DFT results

According to B3LYP-D4/C-PCM, the first transition state in the aqueous cleavage of the Ga-O bond of Ga(OH)2(H2O)-OSn(OH)3 (a cluster model of an oxide of In, Ga, Zn or Sn, such as IGZO or ITO) by HF (3 further explicit waters, etchant at 1 mol/L, a path on which the metal first binds the new group; at this point: Ga-F forms and H transfer) has a Ga-O bond distance (bond to the leaving group) of 1.897 Å, an imaginary-mode frequency νi (magnitude) of 103 cm⁻¹, a length of the partially formed Ga-F bond of 2.533 Å and a bond angle between the attacking and departing groups of 77 °. At the B3LYP-D4/C-PCM level, the second transition state of Ga-O bond rupture in the wet etching of Ga2O3 by aqueous HF2⁻ (cluster model Ga(OH)2(H2O)-OGa(OH)2(H2O)) (3 further explicit waters, etchant at 1 mol/L, a path on which the metal first binds the new group; at this point: Ga-F forms and H transfer) shows a Ga-O bond distance (bond to the leaving group) of 1.903 Å, an imaginary-mode frequency νi (magnitude) of 118 cm⁻¹, a length of the partially formed Ga-F bond of 2.760 Å and a bond angle between the attacking and departing groups of 83 °.